## the reaction Ti(N(CH3)2)2Cl2* → Ti(N(CH3)2)Cl2* + N(CH3)2* on Si-terminated C54-TiSi2(111)
r2SCAN+rVV10//rev-vdW-DF2 results
remark: the same calculation in rev-vdW-DF2 missed its lab check
activation energy from the adsorbed reactant: 0.32 eV
transition-state energy referenced to the vapour-phase reactant: -1.52 eV

## SiH2I(a) → SiH2(a) + I(a) on the Mo(110) facet
optB88-vdW//rev-vdW-DF2 results
remark: the same calculation in rev-vdW-DF2 missed its lab check; the saddle is mainly another motion than the bond's breaking
activation energy from the adsorbed reactant: 0.33 eV

## dissociation of adsorbed cyclo[CH2CH2CH2CHCH] into cyclo[CH2CH2CHCHCH]* and H* on Ru(10-11)
RPBE//rev-vdW-DF2 results
activation energy from the adsorbed reactant: 0.45 eV
transition-state energy referenced to the vapour-phase reactant: -0.05 eV

## C2H5(a) → CH3CH(a) + H(a) on the Rh(111) facet
rev-vdW-DF2 results
remark: this method missed its lab check
activation energy from the adsorbed reactant: 0.30 eV

## surface reaction cyclo[C(CH2CH3)(SiCl2)CHCHCHCH](ads) → cyclo[C(CH2CH3)(SiCl)CHCHCHCH](ads) + Cl(ads) on NiSi(111) with mixed Ni/Si termination
rev-vdW-DF2 results
remark: this method missed its lab check; the saddle has no imaginary mode on a rigid slab; the barrier may be too low, as DFT didn't follow the whole path
activation energy from the adsorbed reactant: 0.19 eV

## Cu(111)-mediated fragmentation of Al(CH3)* into Al* and CH3*
rev-vdW-DF2 results
remark: this method missed its lab check
activation energy from the adsorbed reactant: 1.47 eV

## MoO(NH)(OH)Cl_ads → MoO(OH)Cl_ads + NH_ads on Mo2N(001) (β phase, Mo/N surface termination)
optB88-vdW//rev-vdW-DF2 results
remark: the same calculation in rev-vdW-DF2 missed its lab check
activation energy from the adsorbed reactant: 1.40 eV

## elementary step SiCl2I2* + * → SiClI2* + Cl* on tetragonal WSi2(112) with Si termination
RPBE//rev-vdW-DF2 results
remark: an adsorbate has partly split; further bonds break past the saddle
activation energy from the adsorbed reactant: 0.84 eV

## Ir(CH2CHCHCH2)(a) → Ir(a) + CH2CHCHCH2(a) on the (211) face of iridium
optB88-vdW//rev-vdW-DF2 results
remark: the same calculation in rev-vdW-DF2 missed its lab check; the barrier may be too low, as DFT didn't follow the whole path; the saddle is mainly another motion than the bond's breaking
activation energy from the adsorbed reactant: 0.87 eV

## I atom transfer from adsorbed SiI4 to the Si-terminated TaSi2(10-12) surface, leaving SiI3*
rev-vdW-DF2 results
remark: this method missed its lab check; it probably has a faster way to split
activation energy from the adsorbed reactant: 0.01 eV
transition-state energy referenced to the vapour-phase reactant: -0.80 eV

## Ir(CO)2* dissociation into Ir(CO)* and CO* on the Al/Ir-terminated IrAl(110) surface
optB88-vdW//rev-vdW-DF2 results
remark: the same calculation in rev-vdW-DF2 missed its lab check; an earlier saddle may be higher
activation energy from the adsorbed reactant: 0.63 eV

## the reaction Ta(NH3)I2* → Ta(NH2)(HI)I* on N-terminated ε-TaN(10-11)
RPBE//rev-vdW-DF2 results
remark: the barrier may be far too high, as the path may not begin at the reactant's lowest pose; only an estimate, as no saddle converged
activation energy from the adsorbed reactant: 1.92 eV

## the reaction NCH2CHN* → CH2CHN* + N* on Al/Ni-terminated NiAl(110)
RPBE//rev-vdW-DF2 results
activation energy from the adsorbed reactant: 1.34 eV

## the reaction SiHBr3* → SiBr3* + H* on Si-terminated TiSi(210) (axes b < c < a)
RPBE//rev-vdW-DF2 results
remark: it probably has a faster way to split
activation energy from the adsorbed reactant: 0.02 eV
transition-state energy referenced to the vapour-phase reactant: -0.44 eV